Within r²SCAN+rVV10, the (10-12) surface of BaAuP [P63/mmc] is found to have a surface energy γ of 0.76 J/m².
Within r2SCAN, the (100) face of Y-Os-Al compound YOsAl [Imma, orthorhombic] is found to have a surface energy γ of 1.58 J/m².
Within r²SCAN+U, the (001) face of MnFe6In3GaTiO18 [Pnn2, orthorhombic] is found to have a surface energy γ of 1.36 J/m².
Within r2SCAN, the (210) face of orthorhombic magnesium silicon nitride [Pna21, orthorhombic] (remark: may be polar) is found to have a surface energy γ of 2.33 J/m².
Within r²SCAN+rVV10, the (10-11) face of Bi2Sb2Se3 [R-3m, rhombohedral] is found to have a surface energy γ of 0.61 J/m².
Within r²SCAN+rVV10, the (001) face of Th4AuBi2As (thorium gold bismuth arsenide) [P4/mmm, tetragonal] is found to have a surface energy γ of 0.99 J/m².
The (10-1) face of Nb-Al-Sn compound Nb15Al3Sn2 [P2/m, monoclinic] was studied in r2SCAN, where its surface energy γ equals 2.07 J/m².
Within r2SCAN, the (10-1) face of Ba2Sb2Te5 [P21/c, monoclinic] is found to have a surface energy γ of 0.29 J/m².
Within r²SCAN+rVV10, the (102) face of Mo-Cr-Mn compound MoCr2Mn2 [I4/mmm, tetragonal] is found to have a surface energy γ of 2.60 J/m².
Within r2SCAN, the (10-12) surface of Hf2Nb2Mn6GaAl [P3m1] is found to have a surface energy γ of 2.32 J/m².
Within r²SCAN+rVV10, the (112) face of Hg2SnS4 (mercury tin sulfide) [P-42m, tetragonal] is found to have a surface energy γ of 0.43 J/m².
The (11-21) face of Zr3O (zirconium oxide) [P6322, hexagonal] was studied in r2SCAN, where its surface energy γ equals 1.77 J/m².
Within r2SCAN, the (001) face of Rh2O3(II)-type diiron trioxide is found to have a surface energy γ of 1.38 J/m². As measured, Fe2O3 (R-3c) has a mean surface energy of 1.35 J/m² (300 K).
Within r2SCAN, the (0001) face of Ba2Mg(NH2)6 [R-3, rhombohedral] is found to have a surface energy γ of 0.05 J/m².
The (105) face of NbP (niobium monophosphide) [I41md, tetragonal] was studied in r2SCAN, where its surface energy γ equals 2.34 J/m².
Within r²SCAN+D4, the (100) surface of WMoS8 [Pc] is found to have a surface energy γ of 0.09 J/m².
The (11-21) face of Nb-Mn-Ni-Be compound Nb4Mn6NiBe [P-3m1, trigonal] (without spin polarization) was studied in PBEsol, where its surface energy γ equals 3.42 J/m².
The (10-12) face of La2BeGeSiB [P63mc, hexagonal] was studied in PBEsol, where its surface energy γ equals 1.38 J/m².
The (100) face of LiBa3RuNb4O15 [P-1, triclinic] was studied in r2SCAN, where its surface energy γ equals 0.82 J/m².
Within r²SCAN+U, the (101) face of AgFe2OF5 [Pmma, orthorhombic] is found to have a surface energy γ of 0.62 J/m².
The (110) face of Li-Cd-Bi compound LiCdBi [F-43m, cubic] was studied in r²SCAN+D4, where its surface energy γ equals 0.43 J/m².
The (001) face of stannite CZSiS [I-42m, tetragonal] was studied in r2SCAN, where its surface energy γ equals 0.51 J/m².
The (110) face of Pd-Ni-In compound Pd2NiIn [Fm-3m, cubic] (without spin polarization) was studied in PBEsol, where its surface energy γ equals 1.48 J/m².
Within r2SCAN, the (100) face of InMo3F12 (indium molybdenum fluoride) [P21/c, monoclinic] is found to have a surface energy γ of 0.85 J/m².